{"formula": "LiNi2FeO4", "sg": "P4/mmm", "xc": "r²SCAN+U", "ρ_calc [g/cm^3]": 5.73, "E_hull (compound itself excluded from the hull) [meV atom⁻¹]": 60}
{"formula": "Li6TlTe", "sg": "R-3m, rhombohedral", "xc": "DFT (r2SCAN)", "net magnetization [μ_B/atom]": 0.00}
{"formula": "claudetite II (As2O3)", "xc": "DFT (r2SCAN)", "ρ_calc [g/cm^3]": 4.03, "E_hull (compound itself excluded from the hull) [meV atom⁻¹]": -118, "cohesive energy of the solid [eV atom⁻¹]": 4.12, "experiment": "density 4020 kg/m³ (monoclinic (claudetite II)), cohesive energy 4.1007 eV per atom (claudetite, 0 K)"}
{"formula": "RbZn(SO4)Cl", "sg": "P21/c, monoclinic", "xc": "hybrid DFT (HSE06)", "calculated bandgap energy [eV]": 6.56}
{"formula": "Cs2RbLuF6", "sg": "Fm-3m, cubic", "xc": "DFT (r2SCAN)", "ΔE_f [eV atom⁻¹]": -3.56}
{"formula": "Au2TlBi", "sg": "P-6m2, hexagonal", "xc": "isotropic Eliashberg theory in PBEsol", "T_c (isotropic Migdal–Eliashberg) [K]": 0.7}
{"formula": "LiMgIn", "sg": "I4mm", "case": "wavelength: 800, thickness: 10", "xc": "PBEsol, for the best-conducting or the mean polarisation", "energy of the first plasmon for the polarisation of highest conductivity or averaged over polarisations [eV]": 10.95}
{"formula": "Cs2Cu2GeS4", "sg": "C222, orthorhombic", "xc": "hybrid DFT (HSE06)", "calculated bandgap energy [eV]": 2.55}